Computed values

Within HSE06 hybrid DFT, Cs3Rb6Re12SeTe29Tl3 in R3 is found to have a computed E_g^dir of 1.62 eV.